{"compound": "Hf₃ZnO", "space_group": "Pm3̄m", "method": "r2SCAN", "magnetization M [μB per atom]": 0.00}
{"compound": "GdInO₃", "space_group": "P6₃cm", "method": "HSE06", "computed band gap Eg [eV]": 3.44}
{"compound": "ThNb₂C₂", "space_group": "C2/c", "method": "r2SCAN", "atomic volume [Å³/atom]": 15.8}
{"compound": "Sc₂MoO₄(TeO₃)₂", "space_group": "P2₁/c", "method": "r2SCAN", "bulk modulus [GPa]": 47}
{"compound": "Dy₆CoTe₂", "space_group": "Amm2", "method": "PBEsol+DMFT at 600 K with a fixed double counting, paramagnetic", "remark": "4f levels left out; 4f moments left out", "paramagnetic DMFT band gap [eV]": 0.0, "m*/m_band (DMFT)": 1.04, "DMFT-calculated electronic heat capacity coefficient per f.u. [mJ/(mol K²)]": 24.3, "max. local √⟨m_z²⟩ (DMFT) [μB]": 1.46, "DMFT long-time local moment along one axis in the paramagnetic state, maximum over sites [μB]": 0.15}
{"compound": "Mg3O(OH)4", "space_group": "P-3m1", "method": "r2SCAN+rVV10", "atomic volume [Å³/atom]": 8.2}
{"compound": "Ga2SiO5", "space_group": "Pnnm", "method": "r2SCAN", "αV/3 at 300 K (r2SCAN, full QHA) [ppm/°C]": 8.0, "degree of cancellation of the positive thermal expansivity contribution by negative-γ phonon modes at T = 300 K (r2SCAN meta-GGA) [%]": 1}
{"compound": "MgV₄O₈", "space_group": "Imm2", "method": "r2SCAN+U", "density ρ [g/cm³]": 4.06, "formation energy with respect to competing phases [meV/atom]": 83}
{"compound": "Sr2CaO3", "space_group": "Fddd", "method": "r2SCAN", "ΔHf [eV/atom]": -3.03}
{"compound": "MgTi4O8", "space_group": "F-43m", "system": "(100) surface", "method": "r2SCAN", "E_vac − EF [eV]": 3.20}
{"compound": "Ag₃BiTe₃", "space_group": "R3̄", "system": "(21̄1̄3) facet", "method": "r2SCAN", "surface formation energy [J/m^2]": 0.21}
{"compound": "CsTa(PO₄)₂", "space_group": "P3̄", "method": "r2SCAN+rVV10", "shear modulus [GPa]": 26, "elastic modulus [GPa]": 58}
{"compound": "zinc-blende MgSe", "method": "r2SCAN", "computed band gap Eg [eV]": 3.33, "expt.": "band gap 4.05 eV (zinc blende, 300 K)"}
{"compound": "Fe₂Ir", "space_group": "Cmcm", "method": "r2SCAN+DMFT at 600 K with a fixed double counting", "share of the density of states projected onto magnetic ions at the poorer gap edge in dynamical mean-field theory (0 if there is no gap or a wide band sets it) [%]": 0.00, "mean persistent Fe moment (DMFT) [μB]": 2.28}
{"compound": "Ag₂ZnSiTe₄", "space_group": "I4̄", "system": "(1 1 0) facet", "method": "r2SCAN", "surface formation energy [J/m^2]": 0.42}
{"compound": "V8Ga", "space_group": "R-3", "system": "(11-23) surface", "method": "r2SCAN", "surface formation energy [J/m^2]": 2.48}